Simulation summary

formula; space group; case; functional; remark; result
TaNb2Mo3; #65; (010) surface plane, d_slab = 4.6 Å; r²SCAN; -; γ_surf 2.68 J/m^2
Nb4WGe3; I4/mcm; -; GGA-PBEsol; -; "single-crystal elastic constant C33 369.8 GPa; single-crystal elastic constant C44 90.25 GPa; VRH Poisson's ratio 0.274; longitudinal sound velocity v_l (polycrystalline) 5.975 km s⁻¹; polycrystalline shear wave velocity 3.336 km s⁻¹; Θ_D (elastic) 438.6 K"
ZrTa2NbN4; #187; (11-20) surface plane, d_slab = 6.0 Å; HSE; -; workfunction 3.88 eV
Fe4Pt3Ni; #123; (110) surface plane, d_slab = 7.5 Å; LDA; doubtful: it includes the strain energy of another functional's geometry; γ_surf 2.99 J/m^2
SnSb2Te4; R-3m; Ga substituting for Sn, 1 in 4; PET-OMat-S (machine-learned potential); doubtful: it includes the strain energy of another functional's geometry; substitution energy E_sub 0.23 eV
Cu2Zn3; #43; (100) surface plane, d_slab = 8.7 Å; BEEF-vdW; doubtful: it includes the strain energy of another functional's geometry; γ_surf 0.77 J/m^2
Ru2PtCuAl2; #65; neutral antisite aluminum on the copper sublattice (AlCu), 24-atom supercell; r2SCAN+SOC; -; N(E) within ~0.4 eV of E_F 0.642 states/eV per atom
Y6RhZn5; #12; gold replacing zinc (AuZn) (next to 8 Y and 6 Zn), 1/15 substitution; HSE; -; N(E) within ~0.4 eV of E_F 0.518 states/eV per atom
ScAsO3; #160; -; SevenNet-0 (machine-learned potential); -; B_0 78 GPa
Ca2Zn3InGa4; #115; neutral calcium vacancy (VCa), 30-atom supercell, referenced to the pure elements; HSE; doubtful: it includes the strain energy of another functional's geometry; defect formation enthalpy ΔH_f 2.91 eV
ScRuIn; #107; (110) surface plane, d_slab = 11.8 Å; r2SCAN+D3(BJ); -; workfunction 4.17 eV
KTeOF3; P21; -; sX-LDA; -; "calculated largest gap near E_F 5.493 eV; calculated E_LUMO − E_HOMO 5.493 eV"
Mg2YAg; #216; neutral carbon interstitial defect (C_i), 32-atom supercell, referenced to the pure elements; LDA; doubtful: it includes the strain energy of another functional's geometry; defect formation enthalpy ΔH_f 1.42 eV
HoCsSe2; #166; -; GGA-PBEsol; doubtful: the cells may be in different spin or electronic states, so their differences needn't come from the stated change; "a-axis lattice constant 4.195 angstrom; lattice parameter c 24.57 angstrom"
KNaLaNbO5; #129; -; GGA-PBEsol; -; E_form -2.74 eV/atom
Ti2TaRuAl4; #25; molybdenum replacing tantalum (MoTa), 1/4 substitution; GGA-PBEsol; -; N(E) within ~0.4 eV of E_F 0.676 states/eV per atom
ordered AlAs0.4Sb0.6; #8; -; CAM-B3LYP; -; "calculated largest gap near E_F 4.037 eV; calculated E_LUMO − E_HOMO 4.037 eV"
Ti3Ru; #123; (110) surface plane, d_slab = 8.6 Å; rVV10; -; workfunction 4.34 eV
NbPtGe; Pnma; (010) surface, 3.9 Å film; v2-sregTM; -; workfunction 4.47 eV
MgZn3Te4; P3m1; (11-20) surface, 10.8 Å film; r²SCAN; -; γ_surf 0.28 J/m^2
Ag2Cu3Al2; #156; indium replacing aluminum (InAl) (site 3 of 4), In doping level: 6.25%; LDA; -; N(E) within ~0.4 eV of E_F 0.257 states/eV per atom
Ca2MgZn4Al3; #21; -; LDA; -; N(E) within ~0.4 eV of E_F 0.423 states/eV per atom
Ba2MgAu4Si3; #115; -; SOGGA; -; N(E) within ~0.4 eV of E_F 0.431 states/eV per atom
MgLa2Ni3Sb4; #115; -; HSE; -; N(E) within ~0.4 eV of E_F 0.269 states/eV per atom
Cd3HgZn4S8; Pm; neutral Hg-on-Zn antisite (site 3 of 4), 32-atom cell; HISS; -; "calculated largest gap near E_F 2.383 eV; calculated E_LUMO − E_HOMO 2.383 eV"
Ca2AsI; #166; (11-20) surface plane, d_slab = 10.8 Å; TASK; -; ionization potential 3.71 eV
GaBNP; Pmc21; -; GGA-PBEsol; -; "calculated largest gap near E_F 0.283 eV; calculated E_LUMO − E_HOMO 0.283 eV"
ScZr8; -; slab model of the (001) surface, approx. thickness 9 Å, Y instead of the outermost Sc; GGA-PBEsol; -; "mean nearest-neighbour distance 2.998 angstrom; thickness d from the bottommost to the topmost atom 7.319 angstrom; nearest-neighbour separation between a substitutional atom and the host film 3.280 angstrom"
ordered In0.5Ga0.5Se; #123; -; rSCAN; -; N(E) within ~0.4 eV of E_F 0.355 states/eV per atom
FeOsIn6; #31; -; GGA-PBEsol; -; "energy at which optical absorption first reaches 10 per micrometre 0.724 eV; reflectivity at 589 nm 49.70 %; 589 nm refractive index 4.936; extinction coefficient κ (λ = 589 nm) 2.004; 193 nm refractive index 0.732; extinction coefficient κ (λ = 193 nm) 2.433"
Yb3AuIn3Ge2; P-62m; (10-10) surface, 18.9 Å film; r²SCAN; -; γ_surf 0.87 J/m^2
TiV2Cr; P4/mmm; (110) surface, 6.2 Å film; r²SCAN; -; "mean nearest-neighbour distance 2.471 angstrom; film thickness (nucleus to nucleus) 4.146 angstrom; shortest interatomic contact 2.368 angstrom"